Computed values

single Sn vacancy in a freestanding 1T-SnS2 monolayer
functional: r2SCAN+rVV10
remark: the same atoms are lower as another defect; one charge is never the lowest in HSE06 (negative U); such values missed their lab check
trap level E_t − E_v (+/2+): 0.14 eV
trap depth E_c − E_t (+/2+): 1.81 eV
(+2/+1) charge transition level relative to the vacuum level: -6.97 eV
trap level E_t − E_v (0/+): 0.35 eV
trap depth E_c − E_t (0/+): 1.60 eV
(+1/0) charge transition level relative to the vacuum level: -6.76 eV

cubic In3AlAs4 [P-43m, No. 215], chromium on the indium site (CrIn), chemically ordered alloy
functional: DD-RSH-CAM
remark: spin-orbit coupling matters here, and is left out; less sure for a partly filled d or f shell; this method missed its lab check
trap level E_t − E_v (−/0): 0.27 eV
trap depth E_c − E_t (−/0): 0.88 eV

Zr on W's site in free-standing monolayer 2H-WS2
functional: dielectric-dependent range-separated hybrid r2SCAN
remark: depends on the cell's size; such values missed their lab check
trap level E_t − E_v (0/+): 0.21 eV
trap depth E_c − E_t (0/+): 2.71 eV
(+1/0) charge transition level relative to the vacuum level: -6.22 eV

N on Cl's site in free-standing monolayer ZrNCl (β)
functional: r2SCAN+rVV10
remark: such values missed their lab check
trap level E_t − E_v (+/2+): -0.22 eV
trap depth E_c − E_t (+/2+): 2.42 eV
(+2/+1) charge transition level relative to the vacuum level: -7.17 eV
trap level E_t − E_v (0/+): 0.93 eV
trap depth E_c − E_t (0/+): 1.26 eV
(+1/0) charge transition level relative to the vacuum level: -6.02 eV

γ-indium monoselenide, arsenic interstitial (As_i)
functional: HSE06
remark: a lower state may be missing; this method missed its lab check
trap level E_t − E_v (0/+): 0.44 eV
trap depth E_c − E_t (0/+): 0.71 eV
trap level E_t − E_v (−/0): 0.85 eV
trap depth E_c − E_t (−/0): 0.31 eV

monoclinic hafnium oxide, Tc atom occupying a Hf lattice site, total spin moment of 1 μB in the -2 charge state and 0 μB in the -3 charge state
functional: HSE06
remark: one charge is never the lowest (negative U)
trap level E_t − E_v (3−/2−): 5.34 eV
trap depth E_c − E_t (3−/2−): 0.38 eV

monoclinic HfZrO4 (HZO) [P21, No. 4], bismuth on the zirconium site (BiZr), chemically ordered alloy
functional: HSE06
remark: spin-orbit coupling matters here, and is left out; the host's gap may be too narrow; this method missed its lab check
trap level E_t − E_v (−/+): 1.99 eV
trap depth E_c − E_t (−/+): 3.76 eV

Ta3N5 [Cmcm], Sn on Ta's site, on the 8f site with 6 N neighbours at a mean 2.09 Å
functional: DD-RSH-CAM
remark: this method missed its lab check
trap level E_t − E_v (−/3+): 0.73 eV
trap depth E_c − E_t (−/3+): 1.57 eV

rutile GeO2 [P42/mnm], interstitial P
functional: r2SCAN with HSE06 band edges + a hydrogenic model with r2SCAN's band mass
remark: a lower state may be missing; an unsure finite-size correction; the host's gap may be too narrow
trap level E_t − E_v (2+/3+): 3.56 eV
trap depth E_c − E_t (2+/3+): 0.20 eV

Au substitutional at the W site of freestanding single-layer 2H-WSe2
functional: rev-vdW-DF2
remark: such values missed their lab check
trap level E_t − E_v (0/+): 0.26 eV
trap depth E_c − E_t (0/+): 1.34 eV
(+1/0) charge transition level relative to the vacuum level: -5.05 eV
trap level E_t − E_v (−/0): 1.00 eV
trap depth E_c − E_t (−/0): 0.60 eV
(0/-1) charge transition level relative to the vacuum level: -4.31 eV

h-BN [P63/mmc], Br on N's site
functional: HSE06
remark: the host's gap may be too narrow
trap level E_t − E_v (+/2+): 2.05 eV
trap depth E_c − E_t (+/2+): 3.47 eV
trap level E_t − E_v (0/+): 2.33 eV
trap depth E_c − E_t (0/+): 3.19 eV
trap level E_t − E_v (2−/0): 4.87 eV
trap depth E_c − E_t (2−/0): 0.65 eV

β-Si3N4 [P63/m], Ir on Si's site, net spin 1 μB at charge -4 and 0 μB at charge -5
functional: r2SCAN
remark: an unsure charge correction; this method missed its lab check
trap level E_t − E_v (5−/4−): 4.80 eV
trap depth E_c − E_t (5−/4−): 0.19 eV

CuAu-ordered GaAlAs2 [P-4m2, No. 115], magnesium on the gallium site (MgGa), chemically ordered alloy
functional: r2SCAN with HSE06 band edges + a hydrogenic model with r2SCAN's band mass
remark: this method missed its lab check
trap level E_t − E_v (−/0): 0.04 eV
trap depth E_c − E_t (−/0): 1.81 eV

cubic C (carbon) [Fd-3m, No. 227], substitutional yttrium dopant (YC), lowest-energy configuration for each charge state
functional: HSE06
remark: the spin is unsure
trap level E_t − E_v (0/+): 1.16 eV
∂(ε(+1/0) − E_VBM)/∂P: 1 meV/GPa
d[E_C − ε(+1/0)]/dP: 4 meV/GPa

wurtzite BeO [P63mc], Y on Be's site
functional: HSE06
remark: the host's gap may be too narrow; this method missed its lab check
trap level E_t − E_v (−/0): 8.23 eV
trap depth E_c − E_t (−/0): 1.34 eV
trap level E_t − E_v (2−/−): 8.54 eV
trap depth E_c − E_t (2−/−): 1.02 eV
trap level E_t − E_v (3−/2−): 8.78 eV
trap depth E_c − E_t (3−/2−): 0.79 eV

Cr on Hf's site in free-standing monolayer 1T-HfSe2
functional: rev-vdW-DF2
remark: a shallow level, mostly set by the cell's size; depends on the cell's size; such values missed their lab check
trap level E_t − E_v (−/0): 0.18 eV
trap depth E_c − E_t (−/0): 0.39 eV
(0/-1) charge transition level relative to the vacuum level: -5.51 eV

Ga substituting for Se in free-standing monolayer GaSe
functional: rev-vdW-DF2
remark: such values missed their lab check
trap level E_t − E_v (+/2+): -0.54 eV
trap depth E_c − E_t (+/2+): 2.41 eV
(+2/+1) charge transition level relative to the vacuum level: -6.56 eV
trap level E_t − E_v (0/+): 0.28 eV
trap depth E_c − E_t (0/+): 1.59 eV
(+1/0) charge transition level relative to the vacuum level: -5.74 eV

carbon interstitial embedded in the layer of an unsupported 1T-HfS2 monolayer
functional: rev-vdW-DF2
remark: the same atoms are lower as another defect; one charge is never the lowest in HSE06 (negative U); such values missed their lab check
trap level E_t − E_v (+/2+): 0.28 eV
trap depth E_c − E_t (+/2+): 0.95 eV
(+2/+1) charge transition level relative to the vacuum level: -6.24 eV
trap level E_t − E_v (0/+): 0.25 eV
trap depth E_c − E_t (0/+): 0.97 eV
(+1/0) charge transition level relative to the vacuum level: -6.26 eV

H_ad–Re_Mo complex, free-standing 2H-phase MoS2 single layer
functional: rev-vdW-DF2
remark: such values missed their lab check
trap level E_t − E_v (+/2+): -0.07 eV
trap depth E_c − E_t (+/2+): 1.80 eV
(+2/+1) charge transition level relative to the vacuum level: -6.23 eV
trap level E_t − E_v (0/+): 0.39 eV
trap depth E_c − E_t (0/+): 1.34 eV
(+1/0) charge transition level relative to the vacuum level: -5.77 eV

tetragonal zirconia, aluminum on the zirconium site (AlZr)
functional: HSE06
remark: the host's gap may be too narrow; not checked against measurements
trap level E_t − E_v (−/+): 1.59 eV
trap depth E_c − E_t (−/+): 4.15 eV

α-quartz silica [P3221, No. 154], sulfur-vacancy pair (SO–VO), overall spin moment 1 μB when the defect charge is -1, 0 μB when it is -2, metastable arrangement when it is -2
functional: DD-r2SCAN
remark: the same atoms are lower as another defect
trap level E_t − E_v (2−/−): 9.98 eV
trap depth E_c − E_t (2−/−): 0.60 eV

monoclinic Al7BN8 [Cm, No. 8], sodium on the boron site (NaB), chemically ordered alloy
functional: HSE06
remark: the host's gap may be too narrow
trap level E_t − E_v (0/+): 0.54 eV
trap depth E_c − E_t (0/+): 4.52 eV
trap level E_t − E_v (−/0): 0.84 eV
trap depth E_c − E_t (−/0): 4.21 eV
trap level E_t − E_v (2−/−): 1.28 eV
trap depth E_c − E_t (2−/−): 3.77 eV

diamond-cubic Ge [Fd-3m], S on Ge's site, net spin 1 μB at charge +1 and 0 μB at charge 0
functional: HISS
remark: it has rearranged away from the named sites; this method missed its lab check
trap level E_t − E_v (0/+): 0.57 eV
trap depth E_c − E_t (0/+): 0.49 eV
expt.: Ge (Fd-3m): defect level below the conduction band 0.3 eV (for S, donor (+/0), substitutional)

cubic cadmium sulfide [F-43m, No. 216], carbon on the sulfur site (CS)
functional: G0W0@r2SCAN + r2SCAN relaxation energies
remark: a charge may not be stable; not converged with the cell's size; not checked against measurements
trap level E_t − E_v (2−/−): 2.21 eV

MgO [Fm-3m], F on O's site next to interstitial H, in its lowest form at each charge
functional: r2SCAN
remark: the pair may not be bound; not checked against measurements
trap level E_t − E_v (0/2+): 2.88 eV
∂(ε(+2/0) − E_VBM)/∂P: 8 meV/GPa
d[E_C − ε(+2/0)]/dP: 53 meV/GPa

NH on P's site in free-standing monolayer phosphorene
functional: HSE06
remark: such values missed their lab check
trap level E_t − E_v (−/0): 1.10 eV
trap depth E_c − E_t (−/0): 0.50 eV
(0/-1) charge transition level relative to the vacuum level: -4.36 eV

orthorhombic antimony selenide [Pnma, No. 62], sodium on the antimony site (NaSb), 4c site, 6-fold coordinated by selenium, average site–Se distance 2.95 Å
functional: r2SCAN+rVV10 with HSE06 band edges
trap level E_t − E_v (2−/0): 0.38 eV
trap depth E_c − E_t (2−/0): 1.03 eV

monoclinic As2Se3 (arsenic triselenide) [C2/m, No. 12], copper on the arsenic site (CuAs), at the 4i position with 6 Se nearest neighbours at 2.68 Å on average
functional: G0W0@r2SCAN + r2SCAN+rVV10 relaxation energies
remark: less sure for a partly filled d or f shell; not converged with the cell's size; not checked against measurements
trap level E_t − E_v (−/0): 0.22 eV
trap level E_t − E_v (2−/−): 0.52 eV

one excess Sr atom in methyl-terminated silicate glass (SiCOH) having 2 methyl groups per 3 Si atoms, averaged over the lowest-energy site in each cell
functional: DD-PBE0 on r2SCAN geometries
remark: not checked against measurements; the glass is a bond-switching model
trap level E_t − E_v (0/2+): 6.33 eV

O_Te adjacent to V_Te in the same Te plane, free-standing 2H-MoTe2 single layer
functional: r2SCAN+rVV10+SOC
remark: such values missed their lab check
trap level E_t − E_v (2−/−): 1.64 eV
trap depth E_c − E_t (2−/−): -0.60 eV
(-1/-2) charge transition level relative to the vacuum level: -3.31 eV

monoclinic GaAl7N8 [Cm, No. 8], magnesium on the gallium site (MgGa), chemically ordered alloy
functional: r2SCAN with HSE06 band edges + a polaron self-interaction correction
remark: may be too deep; the host's gap may be too narrow; this method missed its lab check
trap level E_t − E_v (−/0): 1.03 eV
trap depth E_c − E_t (−/0): 4.20 eV

Si (silicon), substitutional bismuth dopant (BiSi)
functional: HSE06 + a hydrogenic model with r2SCAN's band mass
remark: spin-orbit coupling matters here, and is left out; this method missed its lab check
trap level E_t − E_v (0/+): 1.11 eV
trap depth E_c − E_t (0/+): 0.03 eV
expt.: Si (Fd-3m): defect level below the conduction band 0.069 eV (for Bi, donor, ground state); Si (diamond, Fd-3m): defect level below the conduction band 0.069 eV (for Bi, 300 K, donor)